Computed values

W impurity in a Σ3(110) twist boundary of BCC Mo, occupying Mo lattice sites, 4.75 solutes per nm² | PBEsol + Landauer transport (remark: the same calculation in r2SCAN missed its lab check on pure metals' clean boundaries; the solute hardly binds there; the solute's site lies off the boundary plane; may not be converged) | segregation-induced change in GB specific resistance: 0.013 fΩ m² | specific resistance (resistance × area): 0.754 fΩ m² | average electron reflection coefficient: 47.5 % | Landauer G/A: 0.6292 ×10¹⁵ S/m²